DFT results

formula & case & theory & remark & result \\
\hline
reaction Ni(tmeda)Cl2* → Ni(CH3N(CH3)CH2CHN(CH3)CH3)Cl2* + H* on Al/Ni-terminated NiAl(110) precovered with 7.3 CH3 per nm² & 1.64 nm² cell, tmeda: tetramethylethylenediamine & RPBE//rev-vdW-DF2 & may be bound too weakly, as this method favours another spin & transition-state energy referenced to the vapor-phase reactant 3.78 eV; ΔE$_{a}$,app (covered − clean), with gas-phase reference states 1.23 eV \\
(CH$_{3}$)$_{3}$CNH$_{2}$* → CH$_{3}$C(CH$_{2}$)(CH$_{3}$)NH$_{2}$* + H* on Rh(111) precovered with 7.9 CO/nm² & surface cell area 1.01 nm² & RPBE//rev-vdW-DF2 & any barrier to entering the layer is left out & transition-state energy referenced to the vapor-phase reactant 1.20 eV \\
the reaction MoCp(CO)2(NO)* → MoCp(CO)2* + NO* on Mo(321) precovered with 10.8 H per nm² & 1.67 nm² cell & optB88-vdW//rev-vdW-DF2 & the same calculation in rev-vdW-DF2 missed its lab check on clean surfaces' barriers; a lower path, on which other bonds change too, may exist & transition-state energy referenced to the vapor-phase reactant -3.51 eV \\
the reaction HCOOH* → CHOH* + O* on Ru(0001) precovered with 0.6 cymene per nm² & 1.59 nm² cell, cymene: p-cymene & r²SCAN+rVV10//rev-vdW-DF2 & the same calculation in rev-vdW-DF2 missed its lab check on clean surfaces' barriers; any barrier to entering the layer is left out & transition-state energy referenced to the vapor-phase reactant -0.50 eV \\
Si$_{3}$H$_{8}$* dissociation to SiH$_{3}$SiH$_{2}$SiH$_{2}$* and H* on CH$_{3}$CH(CH$_{3}$)O-precovered (4.4 nm⁻²), Si-terminated C54-TiSi$_{2}$(111) & surface cell area 1.36 nm² & r²SCAN+rVV10//rev-vdW-DF2 & the same calculation in rev-vdW-DF2 missed its lab check on clean surfaces' barriers; the layer has a lower arrangement that the search missed; the saddle has no imaginary mode on a rigid slab; the surface itself rearranges; counts from the reactant's rearranged layer; the top may be too high, as its layer is in a higher form than the reactant's; the search may have missed a lower arrangement of the layer; the barrier may be too low, as DFT didn't follow the whole path & transition-state energy referenced to the vapor-phase reactant 1.53 eV \\
bond-breaking step (CH$_{3}$)$_{3}$CNH$_{2}$* → CH$_{3}$C(CH$_{2}$)(CH$_{3}$)NH$_{2}$* + H* on chlorine-precovered iridium (111), 6.8 Cl nm⁻² & surface cell area 1.03 nm² & optB88-vdW//rev-vdW-DF2 & the same calculation in rev-vdW-DF2 missed its lab check on clean surfaces' barriers; any barrier to entering the layer is left out & transition-state energy referenced to the vapor-phase reactant -0.85 eV \\
reaction Ni(CH2CHCH2)(Cp)* → Ni(Cp)* + CH2CHCH2* on Si-terminated NiSi2(111) precovered with 5.2 CH2CHCH2 per nm² & surface cell area 1.15 nm² & RPBE//rev-vdW-DF2 & the barrier may be too high, as the path starts above the reactants' lowest state; counts from the reactant's rearranged layer; the top may be too high, as its layer is in a higher form than the reactant's; the search may have missed a lower arrangement of the layer; the path may rise further; a lower path may have been missed; only an estimate, as no saddle converged & transition-state energy referenced to the vapor-phase reactant 5.56 eV \\
reaction Mo(N(CH3)2)4* → Mo(N(CH3)2)3* + N(CH3)2* on Si-terminated tetragonal MoSi2(112) precovered with 4.8 I per nm² & surface cell area 1.65 nm² & rev-vdW-DF2 & this method missed its lab check on clean surfaces' barriers; the surface itself rearranges; the layer rearranges into a higher form than its reference, and a lower one may exist; any barrier to entering the layer is left out; only an estimate, as no saddle converged & transition-state energy referenced to the vapor-phase reactant -0.24 eV \\